| formula | space group | case | theory | remark | result | measured |
|---|---|---|---|---|---|---|
| trigonal Cd2Zn2S3Se | P3m1 | - | GGA-PBE | - | frequency of the lowest Γ-point optical mode (negative values denote imaginary frequencies) 35.60 cm-1 | - |
| tetragonal FePt2Ni5 | P4/mmm | - | PET-OMat-S (machine-learned potential) | - | frequency of the lowest Γ-point optical mode (negative values denote imaginary frequencies) 98.56 cm-1 | - |
| TaRhCo2 | P4/mmm | - | GGA-PBE | - | frequency of the lowest Γ-point optical mode (negative values denote imaginary frequencies) 131.5 cm-1 | - |
| molybdenum(IV) sulfide (MoS2) | - | two-dimensional crystal, -0.8% in-plane biaxial strain | GGA-PBEsol | - | frequency of the lowest Γ-point optical mode (negative values denote imaginary frequencies) 286.7 cm-1 | - |
| cubic Zr3SiO8 | P-43m | in the unit cell of Zr3TiO8 | GGA-PBEsol | - | frequency of the lowest Γ-point optical mode (negative values denote imaginary frequencies) 111.3 cm-1; orientationally averaged electronic relative permittivity εr,∞ 5.128; static refractive index n(0) averaged over directions 2.264; signed birefringence (nε − nω) 0.000 | - |
| CrReO6 | P4mm | - | PET-OMAD-S (machine-learned potential) | - | frequency of the lowest Γ-point optical mode (negative values denote imaginary frequencies) -69.05 cm-1 | - |
| LiLaPbP2 | Pmmm | - | PET-OMat-S (machine-learned potential) | - | frequency of the lowest Γ-point optical mode (negative values denote imaginary frequencies) -38.70 cm-1 | - |
| tetragonal AgAuPb4 | I422 | - | MACE-MPA-0 (machine-learned potential) | - | frequency of the lowest Γ-point optical mode (negative values denote imaginary frequencies) 34.28 cm-1 | - |
| CdI2-type magnesium dibromide | - | -1% isotropic strain within the (0001) plane | LDA | doubtful | frequency of the lowest Γ-point optical mode (negative values denote imaginary frequencies) 102.2 cm-1 | - |
| tetragonal VFe3N | P4/mmm | - | MACE-MPA-0 (machine-learned potential) | - | frequency of the lowest Γ-point optical mode (negative values denote imaginary frequencies) 74.06 cm-1 | - |
| BaSrZrTiO6 | Pmm2 | - | SevenNet-l3i5 (machine-learned potential) | - | frequency of the lowest Γ-point optical mode (negative values denote imaginary frequencies) 67.41 cm-1 | - |
| rhombohedral scandium(III) oxide (Sc2O3) | R-3c | -1% axial strain in the [1-100] direction | r²SCAN | - | frequency of the lowest Γ-point optical mode (negative values denote imaginary frequencies) 208.8 cm-1 | - |
| trigonal GaAlN2 | P3m1 | ε_biax = +2% in the (0001) plane, all other strains zero | GGA-PBEsol | - | frequency of the lowest Γ-point optical mode (negative values denote imaginary frequencies) 184.2 cm-1 | - |
| monoclinic Na4B2O5 | C2/c | -1% isotropic strain within the (100) plane | GGA-PBE | - | frequency of the lowest Γ-point optical mode (negative values denote imaginary frequencies) 81.16 cm-1; orientationally averaged electronic relative permittivity εr,∞ 2.444; static refractive index n(0) averaged over directions 1.563 | - |
| rhombohedral InSbSe3 | R3m | - | PET-OMAD-S+D3(BJ) (machine-learned potential) | - | frequency of the lowest Γ-point optical mode (negative values denote imaginary frequencies) 55.50 cm-1 | - |
| tetragonal Ta3W2C5 | I4/mmm | - | PET-OMAD-S (machine-learned potential) | - | frequency of the lowest Γ-point optical mode (negative values denote imaginary frequencies) -33.12 cm-1 | - |
| monoclinic MnBi2SnO6 | Cm | - | SevenNet-0 (machine-learned potential) | - | frequency of the lowest Γ-point optical mode (negative values denote imaginary frequencies) -62.28 cm-1 | - |
| tetragonal Co2ZrSi6 | I4/mmm | - | GGA-PBE | - | frequency of the lowest Γ-point optical mode (negative values denote imaginary frequencies) 133.3 cm-1 | - |
| PtWTe4 | P2/m | - | rev-vdW-DF2 | - | frequency of the lowest Γ-point optical mode (negative values denote imaginary frequencies) 43.90 cm-1 | - |
| trigonal YGaN2 | P3m1 | - | SevenNet-l3i5 (machine-learned potential) | - | frequency of the lowest Γ-point optical mode (negative values denote imaginary frequencies) 113.1 cm-1 | - |
| anatase hafnium dioxide | - | strained +2.4% in shear between [110] and [001] | GGA-PBEsol | - | frequency of the lowest Γ-point optical mode (negative values denote imaginary frequencies) 117.0 cm-1; orientationally averaged electronic relative permittivity εr,∞ 4.141 | unstrained HfO2 (phase not stated): electronic permittivity 4 (from refractive index squared) |
| SnSiO4 | I-4m2 | - | SevenNet-0 (machine-learned potential) | - | frequency of the lowest Γ-point optical mode (negative values denote imaginary frequencies) 13.89 cm-1 | - |
| tetragonal YScN2 | P4/mmm | - | PET-MAD-S 1.6 (machine-learned potential) | - | frequency of the lowest Γ-point optical mode (negative values denote imaginary frequencies) 36.75 cm-1 | - |
| ThSbSe | P4/nmm | - | GGA-PBEsol | - | frequency of the lowest Γ-point optical mode (negative values denote imaginary frequencies) 56.07 cm-1 | - |
| Pb3S2Se | P-3m1 | - | SevenNet-0 (machine-learned potential) | - | frequency of the lowest Γ-point optical mode (negative values denote imaginary frequencies) 32.64 cm-1 | - |
| rhombohedral ScGaMgO4 | R3m | - | SevenNet-0 (machine-learned potential) | - | frequency of the lowest Γ-point optical mode (negative values denote imaginary frequencies) 116.0 cm-1 | - |
| Hg2Cd5S6Te | R3m | - | PBE+D3 | - | frequency of the lowest Γ-point optical mode (negative values denote imaginary frequencies) 15.00 cm-1 | - |
| tetragonal BaFe2HfO6 | P4/mmm | - | CHGNet 0.3.0 (machine-learned potential) | - | frequency of the lowest Γ-point optical mode (negative values denote imaginary frequencies) -266.4 cm-1 | - |
| orthorhombic YAl2N3 | Immm | in the unit cell of YSc2N3 | GGA-PBEsol | - | frequency of the lowest Γ-point optical mode (negative values denote imaginary frequencies) -312.4 cm-1 | - |
| orthorhombic Mg7ZnSe6Te2 | Amm2 | - | PET-OMat-S (machine-learned potential) | - | frequency of the lowest Γ-point optical mode (negative values denote imaginary frequencies) 40.15 cm-1 | - |
| cubic InB3N4 | P-43m | - | MACE-MPA-0 (machine-learned potential) | - | frequency of the lowest Γ-point optical mode (negative values denote imaginary frequencies) 232.6 cm-1 | - |
| trigonal MgAl2 | P-3m1 | - | r²SCAN | - | frequency of the lowest Γ-point optical mode (negative values denote imaginary frequencies) 135.0 cm-1 | - |